Calculations on gaseous Ru(acac)2 (name: bis(acetylacetonato)ruthenium) with G0W0@ωB97X-D3(BJ)//ωB97X-D3(BJ) (remark: not checked against measurements) yield a binding energy of occupied level 25 counted down from the HOMO, degenerate levels counted once of 16.3 eV, a binding energy of occupied level 26 counted down from the HOMO, degenerate levels counted once of 16.6 eV, a binding energy of occupied level 27 counted down from the HOMO, degenerate levels counted once of 17.1 eV, a binding energy of occupied level 28 counted down from the HOMO, degenerate levels counted once of 17.9 eV, a binding energy of occupied level 29 counted down from the HOMO, degenerate levels counted once of 19.2 eV and a binding energy of occupied level 30 counted down from the HOMO, degenerate levels counted once of 22.5 eV.
With G0W0@ωB97X-D3(BJ)//ωB97X-D3(BJ), we obtain for gaseous IrCp(thf) (name: (cyclopentadienyl)(tetrahydrofuran)iridium) (remark: not checked against measurements; a ground state's spin is unsure) a binding energy of occupied level 25 counted down from the HOMO, degenerate levels counted once of 20.5 eV, a binding energy of occupied level 26 counted down from the HOMO, degenerate levels counted once of 20.5 eV, a binding energy of occupied level 27 counted down from the HOMO, degenerate levels counted once of 21.9 eV, a binding energy of occupied level 28 counted down from the HOMO, degenerate levels counted once of 24.5 eV, a binding energy of occupied level 29 counted down from the HOMO, degenerate levels counted once of 25.7 eV and a binding energy of occupied level 30 counted down from the HOMO, degenerate levels counted once of 26.3 eV.